Computed values

ωB97X-D3(BJ) predicts that the product complex of the gas-phase ligand exchange BBr3 + Al(N(CH3)2)3 → BBr2N(CH3)2 + Al(N(CH3)2)2Br (singlet) has an entropy change from the isolated reactants at 298 K and 1 bar of -221.1 J/(mol K), a length of the extra boron-nitrogen bond connecting the two reaction partners of 1.60 angstrom, a MBO of the extra B–N bond between the two reactants of 0.88 and a net charge of the first reactant fragment from Hirshfeld population analysis of -0.36 e.

PBEsol on HSE06 geometries gives a nearest-neighbor F_O–F_O pair in m-ZrO2 (charge +1, spin 1/2, on the O site with 3 Zr at a mean 2.09 Å and the O site with 3 Zr at a mean 2.09 Å, about C1 symmetry, nucleus: Zr with 7 O at 2.07 to 2.27 Å, 3.28 Å from the atom with the most spin) (remark: hardly checked against measurements for such a metal; the orbital term is left out, and may be large; the isotropic part lacks core polarization) an axial hyperfine parameter b of ⁹¹Zr (defined by A∥ = a + 2b) of -4.84 MHz.

RPBE//rev-vdW-DF2 gives AlI* → Al* + I* on Al/Rh-terminated RhAl(110) with 7.9 P/nm² preadsorbed (1.01 nm² cell) (remark: the surface itself rearranges; the layer rearranges into a lower form than its reference; the layer has a lower arrangement that the search missed; counts from the reactant's rearranged layer; the search may have missed a lower arrangement of the layer) an intrinsic activation energy of the surface step, from the adsorbed reactant of 1.43 eV.

harmonic transition-state theory on RPBE//rev-vdW-DF2 predicts that the reaction Al(CH3CH(CH2)CH3)I2* → AlI2* + CH3CH(CH2)CH3* on Al/Cu-terminated θ-CuAl2(101) has a log10 kf(200 °C) in s⁻¹ of 3.4, a log10 kf(300 °C) in s⁻¹ of 5.0, a log10 kf(400 °C) in s⁻¹ of 6.1, a base-10 logarithm of the per-site reverse rate constant in s⁻¹ at 300 °C and unit coverages of 5.8 and a log10 of the reaction probability per incident gas molecule at 300 °C of -7.7.

rev-vdW-DF2 predicts that the band of the skeletal bend at CH bonded to two C and three Mo (the 2nd highest in wavenumber of 5 such; 2 modes per cell) at the reacting site after the step Pt(MeCp)Me3 → Pt(MeCp)Me2* + Me* on bare Mo(110) (1.1 nm² cell) (remark: such values missed their lab check in r2SCAN+rVV10; other bonds also changed, which the equation doesn't show; the product may have lower forms) has an intensity-weighted average harmonic wavenumber of 545 cm⁻¹.

HSE06 gives a nearest-neighbor B_Si–Cu_i pair in α-quartz SiO2 (P3221, #154) (net spin 1 μB at charge +1 and 0 μB at charge 0) (remark: from an extrapolated curve; such barriers missed their lab check, and real ones can be far lower) a classical hole trapping barrier from configuration-coordinate potential energy curves, defect charge 0 before capture of 0.63 eV.

r2SCAN+rVV10 predicts that the added Zr atom (originally bonded to 6 F) carrying 4 tfac (the surface has 4 F fewer; tfac = trifluoroacetylacetonate) on β-ZrF4(100) with one added ZrF4 unit (1.54 nm² cell) (remark: a state may be metastable; crowded by its periodic images) has a net Bader charge on the Zr atom of 2.78 e, a total ligand charge by Bader partitioning of -2.53 e, an outward shift of the Zr atom of 1.32 angstrom, a shortest bond length between the Zr atom and the surface of 2.12 angstrom and a number of unbroken bonds between the Zr atom and the surface of 1.

HSE06//r2SCAN+rVV10 gives the removal of one surface atom as SiI3(g) on initially bare Si(100), with buckled dimers (p(2×2)), after adsorbing 10.2 I per nm² (1.18 nm² cell) (remark: not checked against measurements; a rebuilt layer, which a real surface needn't reach; an upper bound) a removal energy of the most easily removed site found, with surface species providing any ligands of 1.05 eV.